{"compound": "amorphous Al₂O₃ with 7.2 OH per 100 Å² of surface", "system": "dicarbonyl(methylcyclopentadienyl)(nitrosyl)molybdenum adsorbed on a full inhibitor layer of aniline (bound by aniline + OH* → C6H6N* + H2O; 4.5 per nm²), less one molecule per cell,, 1.11 nm² cell", "method": "r²SCAN+rVV10", "remark": "one patch of a glass that a learned potential made; the slab has a lower form", "shortest distance from the molecule's H to an inhibitor's C [Å]": 2.60, "height of the precursor's Mo above the undisturbed layer's top heavy atom [Å]": 1.9, "net Bader charge of the adsorbed molecule [e]": -0.03}